DFT results

β-potassium carbonate, under uniaxial strain of +1% in the [010] direction
functional: GGA-PBE
effective mass of electrons: 0.60 mₑ

C3Si2 [R3m, no. 160], +1.5% (0001) biaxial strain
functional: GFN1-xTB (tight binding)
effective mass of electrons: 0.62 mₑ

ordered RbIn0.5Ga0.5Se2 [I-42m, no. 121]
functional: DFT-LDA
remark: doubtful
effective mass of electrons: 0.21 mₑ

Y2MgTe4 [P-6m2, no. 187], -1% (0001) biaxial strain
functional: GGA-PBE
effective mass of electrons: 1.03 mₑ

zirconium tetrachloride (ZrCl4) [P2/c, no. 13], at a pressure of 8 GPa
functional: PBE+D3(BJ)
effective mass of electrons: 1.06 mₑ

ordered ZnS0.5Te0.5 [P3m1, no. 156], shear strain of +3.38% between the [1-100] and [11-20] directions
functional: RPBE+D3
effective mass of electrons: 0.12 mₑ

PbZrSr2O6 [P4/m, no. 83]
functional: GGA-PBEsol
effective mass of electrons: 0.33 mₑ

ordered Na0.5Li0.5S [P6_3/mmc, no. 194]
functional: r²SCAN
effective mass of electrons: 0.71 mₑ

Li2SiO3 [Cmc21], -3.6% biaxial strain in the (001) plane
functional: r²SCAN
effective mass of electrons: 0.57 mₑ

ordered Cd0.75Zn0.25Se [P2_1, no. 4], under uniaxial strain of +1% in the [001] direction
functional: GGA-PBE
effective mass of electrons: 0.08 mₑ

AlYN2 [P-6m2, no. 187]
functional: RPBE
remark: doubtful: the gap is so narrow that the bands may be inverted
effective mass of electrons: 0.11 mₑ

Cs4HFBr2 [Cmmm, no. 65]
functional: GGA-PBE
effective mass of electrons: 0.76 mₑ